First-principles data

Crystal	Symmetry	System	Theory	Result
Bi2Te3-type In₂Te₃	-	freestanding sheet, 3-layer slab	PBE+D3(BJ)	mean distance to the nearest neighbour 2.942 Å; height between the outermost atoms 25.71 Å; mean spacing of the layers 9.405 Å
Ge₂SiC (112̄0)	P3m1, No. 156	slab thickness = 5.2 Å	DFT (PBEsol)	mean distance to the nearest neighbour 2.071 Å; distance between the film's outermost nuclei 4.822 Å; shortest distance between two atoms 1.625 Å
AuCu3-type ScIn₃ (111)	Pm3̄m, No. 221	slab thickness = 10.3 Å	DFT (PBEsol)	mean distance to the nearest neighbour 3.069 Å; distance between the film's outermost nuclei 8.122 Å; shortest distance between two atoms 3.017 Å
CuTiO2	R-3m	(11-20) surface, 8.7 Å film	DFT (PBEsol)	mean distance to the nearest neighbour 1.886 Å; distance between the film's outermost nuclei 7.181 Å; shortest distance between two atoms 1.821 Å
NiFe (112̄0)	P6̄m2, No. 187	slab thickness = 7.4 Å	DFT (PBEsol)	mean distance to the nearest neighbour 2.415 Å; distance between the film's outermost nuclei 6.123 Å; shortest distance between two atoms 2.406 Å
ScAuGe (101̄0)	P6₃mc, No. 186	slab thickness = 3.7 Å	DFT (PBEsol)	mean distance to the nearest neighbour 2.631 Å; distance between the film's outermost nuclei 2.409 Å; shortest distance between two atoms 2.510 Å
MgSb2O6	P42/mnm	(100) surface, 9.5 Å film	r2SCAN meta-GGA	mean distance to the nearest neighbour 1.959 Å; distance between the film's outermost nuclei 9.222 Å; shortest distance between two atoms 1.861 Å
YScN₂ (100)	P4/nmm, No. 129	slab thickness = 10.1 Å	r2SCAN meta-GGA	mean distance to the nearest neighbour 2.196 Å; distance between the film's outermost nuclei 8.342 Å; shortest distance between two atoms 2.109 Å